r2SCAN predicts that PtSiTi (F-43m) (-2.4% biaxial strain parallel to (001)) has a volume of 17 Å³/atom.

PBEsol predicts that CoCu (Pmm2) (-1.5% biaxial strain parallel to (001)) has a magnetic moment per atom of 0.8 μB per atom.

r2SCAN predicts that MgTe (F-43m) has a direction-averaged optical dielectric constant of 4.956, a long-wavelength refractive index n∞ averaged over polarisation directions of 2.226 and a Δn (ne − no) of 0.000.

PBEsol predicts that CaMgNH (C2) (remark: doubtful: it includes the strain energy of another functional's geometry) has a formation enthalpy of -0.7 eV/atom.

PBEsol gives NbO8TiW2 (Pmmm) (+1% uniaxial strain parallel to [010]) an electronic DOS in a window of about ±0.4 eV centered on the Fermi energy of 0.476 states/eV per atom, a strain energy per atom of 1.610 meV per atom and a uniaxial stress σ (positive in tension) of 4.982 GPa.

r2SCAN predicts that TiAl (titanium monoaluminide) (P-6m2) (at 12 gigapascals) has an electronic DOS in a window of about ±0.2 eV centered on the Fermi energy of 1.068 states/eV per atom and an average electron speed at the Fermi level of 3.306 10⁵ m/s.

PET-OMAD-S+D3(BJ) (machine-learned potential) gives ordered Sn0.25Si0.75O2 (C2/m) a volume of 9 Å³/atom.

MACE-MPA-0 (machine-learned potential) gives KNb2O6Sc (Amm2) a volume of 13 Å³/atom.

r2SCAN+D4 gives Cs2Tl2Br3Cl3 (Fmm2) (+0.8% uniaxial strain along [010]) an electron band mass of 0.28 m₀.

r2SCAN gives Ba2O9PbSn3 (P4/mmm) a calculated min. direct gap of 2.388 eV.

PBEsol predicts that InN4YZr2 (Cmmm) has a formation enthalpy of -1.3 eV/atom.

PBE predicts that ordered InP0.75Sb0.25 (Amm2) has a unit-cell parameter a of 4.328 Å, a b-axis lattice constant of 8.681 Å, a lattice parameter c of 12.28 Å, a density ρ of 4.853 g/cm3, an average nearest-neighbor distance of 2.617 Å and a minimum distance from P to its nearest neighbors of 2.570 Å.

PBEsol predicts that Ga2GeMgN4 (I-4) (+1.5% equibiaxial strain in (001), other strain components zero) has a strain energy per atom of 5.951 meV per atom and an average of the two in-plane principal stresses (tension taken as positive) of 5.344 GPa.

PBEsol predicts that Ni3Cu3Sb2 (P-4m2) has a formation enthalpy of 0.0 eV/atom.

PBEsol gives In5Sn (R32) (+1% biaxial strain parallel to (0001)) an out-of-plane strain normal to (0001) of -1.253 %.

PBE+SOC predicts that Mo (molybdenum) has an electronic DOS in a window of about ±0.2 eV centered on the Fermi energy of 0.628 states/eV per atom and an average electron speed at the Fermi level of 7.788 10⁵ m/s.